With DD-PBE0 on HSE06 geometries, we obtain for the Cu-N pair (Cu_{i}–N_{O}) in alpha-aluminum(III) oxide in R-3c (charge +2, spin 1, about C1 symmetry, nucleus: Cu with 5 O at 1.93 to 2.01 Å, 1 N at 1.94 Å and 2 Al at 2.26 to 2.28 Å, part of the defect and with the most spin) (remark: transition-metal guests' couplings missed their lab check; the orbital term is left out, and may be large) a ⁶³Cu anisotropic hyperfine constant b (A∥ = a + 2b) of -61.1 MHz.